Calculations on SnPbAuI7 in P1, No. 1 with LAK (remark: doubtful: it includes the strain energy of another functional's geometry) yield an E_mix (ref. Pb2AuI7 and Sn2AuI7, both P-1) of -0.974 meV per atom.